CaB2O4 (P21/c) was studied in an optimally tuned hybrid (PBE-based), where its calculated energy difference ΔE_g between the smallest direct and fundamental band gaps using the optimally tuned (OT) hybrid equals 0.00 eV, its tuned amount of Fock exchange in the short range equals 34.9 % and its second central moment of the Wannier function used in the tuning procedure equals 0.86 Å².
calcite CaCO3 (R-3c) was studied in an optimally tuned hybrid (PBE-based), where its calculated energy difference ΔE_g between the smallest direct and fundamental band gaps using the optimally tuned (OT) hybrid equals 0.26 eV, its tuned amount of Fock exchange in the short range equals 36.4 % and its second central moment of the Wannier function used in the tuning procedure equals 1.61 Å².
Within an optimally tuned hybrid (PBE-based, with a spin-orbit correction), low-cristobalite GaPO4 is found to have a calculated energy difference ΔE_g between the smallest direct and fundamental band gaps using the optimally tuned (OT) hybrid of 0.00 eV.
Lu2Si2O7 (C2/m) was studied in an optimally tuned hybrid (PBE-based, with a spin-orbit correction), where its calculated energy difference ΔE_g between the smallest direct and fundamental band gaps using the optimally tuned (OT) hybrid equals 0.00 eV.